DFT results

[Au(C$_{3}$H$_{3}$O$_{4}$)(H$_{2}$O)] in aqueous solution, linear, singlet, ligand bound by 1 carboxyl O, protonated at carboxyl O; ligand, in any protonation state: malonate by ωB97M-V/SMD//B3LYP-D4 with no outer waters => Wiberg bond order from Au to the ligand's carboxyl O 0.38, Wiberg bond order from Au to water 0.29